Formula & System & Method & Remark & Adsorbate formation energy, averaged over the adlayer at 0.7/nm², with respect to H$_{2}$O(g), CH$_{4}$(g), HF(g) and H$_{2}$(g) [eV] & Adsorbate formation energy, averaged over the adlayer at 2.0/nm², with respect to H$_{2}$O(g), CH$_{4}$(g), HF(g) and H$_{2}$(g) [eV] \\
\hline
adlayer of hfac on Al/Cu-terminated η2-CuAl(001) (axes b < c < a) & 1.48 nm² cell, hfac: hexafluoroacetylacetonate & optB88-vdW//rev-vdW-DF2 & not checked against measurements; at best metastable in rev-vdW-DF2 & 6.11 & 6.38 \\